Calculated properties

Compound	Space group	Case	Theory	Remark	Result
ordered Ga0.5Al0.5Se0.5S0.5	P3m1	(0001)-plane biaxial strain: +1.2%	MACE-MPA-0+D3(BJ) (machine-learned potential)	-	E_strained − E_unstrained 2.320 meV atom⁻¹; ⟨σ_∥⟩ (tension positive) 1.303 GPa
indium bismuthide	Pmmn	under biaxial strain of -3% in the (001) plane, other dimensions fixed	PET-OMAD-S (machine-learned potential)	-	E_strained − E_unstrained 19.52 meV atom⁻¹; ⟨σ_∥⟩ (tension positive) -3.998 GPa
Al6As2PSb3	Cm	+1.5% [100]/[010] shear strain	PET-OMat-S (machine-learned potential)	-	E_strained − E_unstrained 0.606 meV atom⁻¹; tangential stress 0.508 GPa
Ba3ZrTi2O9	Cmm2	(100)-plane biaxial strain: +0.8%	rigid-ion Morse (force field)	doubtful	E_strained − E_unstrained 1.824 meV atom⁻¹; ⟨σ_∥⟩ (tension positive) 2.685 GPa
RuIrSi4	P4/mmm	(110)-plane biaxial strain: +2%	PET-OMat-S (machine-learned potential)	doubtful: it relaxed to a cell whose proportions differ from the given one's by over 8%	E_strained − E_unstrained 6.978 meV atom⁻¹; ⟨σ_∥⟩ (tension positive) 3.684 GPa
ordered Hf1.5Ti0.5NbN3	C2/m	ε_[001] = -3%, uniaxial	PET-OMat-S (machine-learned potential)	-	E_strained − E_unstrained 9.211 meV atom⁻¹; uniaxial stress (tension positive) -9.217 GPa
Cs2AgTaS4	Fddd	+2% uniaxial strain along [001]	GGA-PBEsol	-	E_strained − E_unstrained 0.565 meV atom⁻¹; uniaxial stress (tension positive) 0.350 GPa
CuAu-ordered GaP0.5As0.5	-	ε_[001] = +1%, uniaxial	GGA-PBE	-	E_strained − E_unstrained 0.546 meV atom⁻¹; uniaxial stress (tension positive) 0.832 GPa
rhombohedral BiAlO3	R3c	(0001)-plane biaxial strain: +2%	r²SCAN	-	E_strained − E_unstrained 10.64 meV atom⁻¹; ⟨σ_∥⟩ (tension positive) 7.852 GPa
ordered NiGe0.5Si0.5	P2_1	(001)-plane biaxial strain: -1.2%	MACE-MPA-0 (machine-learned potential)	-	E_strained − E_unstrained 1.934 meV atom⁻¹; ⟨σ_∥⟩ (tension positive) -2.120 GPa
SnPt2S6	P-31m	-2% biaxial strain in the (0001) plane	SevenNet-l3i5+D3(BJ) (machine-learned potential)	-	E_strained − E_unstrained 7.469 meV atom⁻¹; ⟨σ_∥⟩ (tension positive) -3.121 GPa
wurtzite InAs	P63mc	+1% biaxial strain in the (11-20) plane	PBE+D3	-	E_strained − E_unstrained 1.738 meV atom⁻¹; ⟨σ_∥⟩ (tension positive) 0.978 GPa
niobium phosphide	I4_1md	under biaxial strain of +1.5% in the (100) plane, other dimensions fixed	PET-MAD-S 1.6 (machine-learned potential)	-	E_strained − E_unstrained 8.261 meV atom⁻¹; ⟨σ_∥⟩ (tension positive) 5.405 GPa
ordered Cd0.375Hg0.375Zn0.25Se	Cmm2	under biaxial strain of +2.4% in the (001) plane, other dimensions fixed	r²SCAN	-	E_strained − E_unstrained 10.72 meV atom⁻¹; ⟨σ_∥⟩ (tension positive) 2.476 GPa
GeBi4Te7	P-3m1	ε_[0001] = -0.5%, uniaxial	GFN1-xTB (tight binding)	-	E_strained − E_unstrained 0.075 meV atom⁻¹; uniaxial stress (tension positive) -0.145 GPa
ZrSi2O6	C222	(010)-plane biaxial strain: +4.5%	GGA-PBE	-	E_strained − E_unstrained 29.93 meV atom⁻¹; ⟨σ_∥⟩ (tension positive) 6.240 GPa
Hf5NbC3N3	P3m1	+1% biaxial strain in the (0001) plane, other dimensions held	CHGNet 0.3.0 (machine-learned potential)	-	E_strained − E_unstrained 4.663 meV atom⁻¹; ⟨σ_∥⟩ (tension positive) 6.064 GPa
HfTi3N2	Pmn21	+2.4% biaxial strain in the (001) plane, other dimensions held	PET-OMAD-S (machine-learned potential)	-	E_strained − E_unstrained 19.91 meV atom⁻¹; ⟨σ_∥⟩ (tension positive) 9.912 GPa
Sb2SeTe2	-	two-dimensional (2D) nanosheet, biaxial in-plane strain ε = +1.5%	PET-OMat-S (machine-learned potential)	-	E_strained − E_unstrained 3.049 meV atom⁻¹; mean normal membrane stress (tension positive) 1.003 N/m
In3Al3AsSb5	Pmm2	(001)-plane biaxial strain: +2%	r²SCAN	-	E_strained − E_unstrained 5.706 meV atom⁻¹; ⟨σ_∥⟩ (tension positive) 1.449 GPa
HfTiSi2	Pmn21	-0.75% biaxial strain in the (001) plane	PET-OMAD-S (machine-learned potential)	-	E_strained − E_unstrained 1.705 meV atom⁻¹; ⟨σ_∥⟩ (tension positive) -2.377 GPa
HfSnS2Se2	Cm	(001)-plane biaxial strain: +1.6%	optB88-vdW	-	E_strained − E_unstrained 2.996 meV atom⁻¹; ⟨σ_∥⟩ (tension positive) 1.151 GPa
ScBi2AlO6	R3	(0001)-plane biaxial strain: +2%	SevenNet-l3i5 (machine-learned potential)	-	E_strained − E_unstrained 9.209 meV atom⁻¹; ⟨σ_∥⟩ (tension positive) 5.596 GPa
TiSi2O6	C222	-2% biaxial strain in the (001) plane	GGA-PBE	-	E_strained − E_unstrained 4.581 meV atom⁻¹; ⟨σ_∥⟩ (tension positive) -2.179 GPa
Na3BrI2	P-3m1	(0001)-plane biaxial strain: +3%	GGA-PBE	-	E_strained − E_unstrained 4.192 meV atom⁻¹; ⟨σ_∥⟩ (tension positive) 0.795 GPa
Pt5InP	P4/mmm	(001)-plane biaxial strain: -1.5%	MACE-MPA-0 (machine-learned potential)	-	E_strained − E_unstrained 6.962 meV atom⁻¹; ⟨σ_∥⟩ (tension positive) -4.805 GPa
LiCu3Al4O8	C2	-0.5% biaxial strain in the (010) plane	SevenNet-l3i5 (machine-learned potential)	-	E_strained − E_unstrained 0.358 meV atom⁻¹; ⟨σ_∥⟩ (tension positive) -0.990 GPa
indium vanadate	I4_1/a	ε_[110] = -1.5%, uniaxial	GGA-PBEsol	-	E_strained − E_unstrained 0.786 meV atom⁻¹; uniaxial stress (tension positive) -1.447 GPa
Co2PdNi3	P3m1	(0001)-plane biaxial strain: -1.5%	PET-OMat-S (machine-learned potential)	-	E_strained − E_unstrained 7.125 meV atom⁻¹; ⟨σ_∥⟩ (tension positive) -6.731 GPa
Ti3MoAl8	Amm2	ε_[100] = -1.5%, uniaxial	EAM (force field)	-	E_strained − E_unstrained 0.406 meV atom⁻¹; uniaxial stress (tension positive) -0.529 GPa
cubic perovskite sodium tantalate	-	ε_[001] = +3%, uniaxial	GGA-PBE	-	E_strained − E_unstrained 13.23 meV atom⁻¹; uniaxial stress (tension positive) 10.83 GPa
LiF	Fm-3m	+1.6% uniaxial strain along [001], other dimensions held	PET-OMat-S (machine-learned potential)	-	E_strained − E_unstrained 0.626 meV atom⁻¹; uniaxial stress (tension positive) 1.491 GPa